Simulation summary

We ran transition-state theory on r2SCAN+rVV10 on the etch step (*Si)2(*SiH)SiH + H2(g) → (*Si)(*SiH)SiH2 + *SiH (H2 breaking the Si-Si back bond) on Si(100)-(2×1), with one H on each dimer atom (1.18 nm² cell) (remark: this method missed its lab check on barriers) and found that its log10 of the rate of crossing the barrier in s⁻¹ (from the gas at 1 Torr, per free site, 25 °C) is -38.2, its log10 of the rate of crossing the barrier in s⁻¹ (from the gas at 1 Torr, per free site, 250 °C) is -20.1 and its log10 of the rate of crossing the barrier in s⁻¹ (from the gas at 1 Torr, per free site, 600 °C) is -10.4.